Task: estimate the VASP (PBEsol with hybrid band edges) result for B-doped diamond (C) grown at 1100 °C with a dopant concentration of 10^19.6 cm⁻³.
Answer: log10 of the holes per cm³ 17.48, log10 of the solubility per cm³ 18.23 and supersaturation 0.617 eV

Q: What does VASP (PBEsol) give for GaAs doped with beryllium (10^19.85 cm⁻³) and tellurium (10^18.8 cm⁻³) and annealed at 475 °C following growth at 1000 °C in 10^−1 bar of hydrogen with anion share 0.65?
A: The log10 of the holes per cm³ is 19.81, the acceptor level is 0.0202 eV, the log10 of the compensating charge per cm³ is 18.57 and the supersaturation is -0.448 eV.

Task: estimate the DFT code (r2SCAN) result for Ge:Ga (N_Ga = 10^20.63 cm⁻³, T_growth = 900 °C).
Answer: log10 of the holes per cm³ 20.63 and log10 of the solubility per cm³ 20.94

Q: What does our DFT code (r2SCAN) give for Be-doped GaSb (10^18.4 cm⁻³) grown at 450 °C with an anion share of 0.7?
A: The log10 of the holes per cm³ is 18.40, the acceptor level is 0.00997 eV and the supersaturation is -0.601 eV.

Q: What does VASP (PBEsol with hybrid band edges) give for 1025 °C-grown WSe2 + 10% WS2 alloy (anion share 0, Nb dopant at 10^19.42 atoms/cm³)?
A: The log10 of the holes per cm³ is 18.53, the log10 of the solubility per cm³ is 20.53 and the supersaturation is -0.661 eV.

Q: What does our DFT code (r2SCAN) give for SnS, doped with 10^18.72 cm⁻³ Tl, grown at 700 °C with anion share 1?
A: The log10 of the holes per cm³ is 20.41 and the log10 of the compensating charge per cm³ is 15.35.

Task: estimate the VASP (PBEsol with hybrid band edges) result for Be-doped BP (10^19.8 cm⁻³) grown at 1100 °C with an anion share of 0.25.
Answer: log10 of the holes per cm³ 19.73, acceptor level 0.0792 eV, log10 of the solubility per cm³ 19.09 and supersaturation 0.369 eV

Task: estimate the DFT code (r2SCAN) result for Tl-doped SnO (10^18.3 cm⁻³) grown at 550 °C with an anion share of 1.
Answer: log10 of the holes per cm³ 19.36, log10 of the solubility per cm³ 19.96 and supersaturation -0.374 eV

Task: estimate the VASP (PBEsol with hybrid band edges) result for Nb-doped WS2 (10^20.4 cm⁻³) grown at 900 °C with an anion share of 0.45.
Answer: log10 of the holes per cm³ 19.84, log10 of the solubility per cm³ 20.31 and supersaturation 0.140 eV

Task: estimate the VASP (PBEsol) result for Cd-doped GaSe (10^17.5 cm⁻³) grown at 600 °C with an anion share of 1.
Answer: log10 of the holes per cm³ 17.40, acceptor level 0.0635 eV and supersaturation 0.0348 eV

Task: estimate the HSE06 defect energies in mass action result for 4H-SiC grown at T = 1400 °C with anion share 0.7 and doped with Al to 10^17 cm^-3.
Answer: log10 of the holes per cm³ 16.39 and supersaturation -1.26 eV

Q: What does VASP (PBEsol with hybrid band edges) give for MoS2 with 50% WS2, doped with 10^19.7 cm⁻³ Nb, grown at 800 °C with anion share 0.7?
A: The log10 of the holes per cm³ is 18.53, the acceptor level is 0.182 eV, the log10 of the solubility per cm³ is 20.38 and the supersaturation is -0.346 eV.